{"formula": "CdRh₂S₄", "sg": "Fd3̄m", "xc": "r2SCAN", "magnetic moment per atom [μB per atom]": 0.00}
{"formula": "Ta₃S₂", "sg": "Aem2", "xc": "r2SCAN", "magnetic moment per atom [μB per atom]": 0.00}
{"formula": "WGe₂", "sg": "I4/mmm", "xc": "r2SCAN", "magnetic moment per atom [μB per atom]": 0.00}
{"formula": "Rb₂Sn₂O₃", "sg": "Pmn2₁", "xc": "r2SCAN+rVV10", "magnetic moment per atom [μB per atom]": 0.00}
{"formula": "Ba₂CuO₂I", "sg": "C2/m", "xc": "PBE", "magnetic moment per atom [μB per atom]": 0.00}
{"formula": "NdCoSi3", "sg": "I4mm", "xc": "r2SCAN", "remark": "4f moments left out", "magnetic moment per atom [μB per atom]": 0.00}
{"formula": "La2SnSb3", "sg": "P-4m2", "xc": "r2SCAN+rVV10", "magnetic moment per atom [μB per atom]": 0.00}
{"formula": "Na₃AsOS₃", "sg": "R3m", "xc": "r2SCAN", "magnetic moment per atom [μB per atom]": 0.00}
{"formula": "CsNa3BaO3", "sg": "Imm2", "xc": "r2SCAN", "magnetic moment per atom [μB per atom]": 0.00}
{"formula": "Tm(SeO₃)Cl", "sg": "Pnma", "xc": "r2SCAN", "remark": "4f moments left out", "magnetic moment per atom [μB per atom]": 0.00}
{"formula": "K2PbBe2F8", "sg": "R-3m", "xc": "r2SCAN", "magnetic moment per atom [μB per atom]": 0.00}
{"formula": "AcSBr", "sg": "Pbca", "xc": "r2SCAN+rVV10", "magnetic moment per atom [μB per atom]": 0.00}
{"formula": "RhSi2", "sg": "Fm-3m", "xc": "PBE", "magnetic moment per atom [μB per atom]": 0.00}
{"formula": "CeTa₃", "sg": "Pm3̄m", "xc": "PBE", "magnetic moment per atom [μB per atom]": 0.00}
{"formula": "KAc₄As₂Te₃", "sg": "R3̄m", "xc": "r2SCAN", "magnetic moment per atom [μB per atom]": 0.00}
{"formula": "AlSnTaO₆", "sg": "P4₂nm", "xc": "r2SCAN+rVV10", "magnetic moment per atom [μB per atom]": 0.00}